First-principles data

SCAN+rVV10 gives hexagonal ZrPdAg (101̄0) in P6₃/mmc (thickness t = 12.3 Å) a work function φ of 3.43 eV.
HSE06 hybrid DFT predicts that monoclinic BiSbTe₂O₇ in C2 has a mean Bi–neighbor distance (6 nearest neighbors) of 2.381 Å and a mean Sb–neighbor distance (6 nearest neighbors) of 2.351 Å.
DFT-LDA gives a two-dimensional (2D) nanosheet of monoclinic VPtS₄ in C2/m (1 ML) a net spin moment of 0.13 μB/atom.
DFT-LDA gives Heusler NbNi₂Ga (110) (thickness t = 4.2 Å) a work function φ of 4.82 eV.
PBEsol+U gives YZn3P3 in P63/mmc (remark: doubtful: the cells may differ in a second way, such as a distortion that only some of them made, so their differences needn't come from the stated change) a calculated largest energy gap near the Fermi level of 0.251 eV.
HSE06 hybrid DFT predicts that rhombohedral ordered Hg₀.₈Zn₀.₂Se₀.₄Te₀.₆ (112̄0) in R3m (thickness t = 6.6 Å) has a calculated lowest direct bandgap of 1.553 eV.
r2SCAN meta-GGA predicts that the (110) surface of ScHfAg in Pnma (8.5 Å film) has a work function φ of 3.39 eV.
TASK predicts that ScCuSnS3 in Cmc21 has a calculated largest energy gap near the Fermi level of 1.681 eV and a calculated highest occupied to lowest unoccupied eigenvalue gap of 1.681 eV.
DFT (PBEsol) gives Mo substituting for Fe (next to 3 Fe, 3 Ga and 6 Mn) in Mn5Fe5Ga2 in C2/m (10% Mo) (remark: doubtful) a unit-cell parameter a of 10.76 Å, a unit-cell parameter b of 3.577 Å, a lattice parameter c of 7.899 Å, an average distance from the impurity site to the 12 nearest atoms of 2.584 Å and a ΔV_atom/V_atom of 1.834 %.
HSEsol predicts that monoclinic ordered PtS₁.₅Se₀.₅ in C2/m has a calculated band-gap energy of 1.47 eV.
r2SCAN meta-GGA predicts that tetragonal Ni₃In (100) in I4/mmm (thickness t = 3.8 Å) (remark: doubtful) has a work function φ of 4.53 eV.
r2SCAN meta-GGA gives a neutral tin antisite on the lead site (Sn_{Pb}) (site 1 of 4) in orthorhombic Pb₅Sn₃S₈ in Pmm2 (calculated in a cell of 32 atoms) an average displacement of first-nearest-neighbor atoms away from the defect site of -0.035 Å.